Simulation summary

With optB86b-vdW, we obtain for rhombohedral Pd₃Se₄ (R3̄m) a volume of 20 Å³ per atom.
Calculations on orthorhombic Au₂Mg₇Pt₂ (Imm2) with r2SCAN yield a volume of 18 Å³ per atom.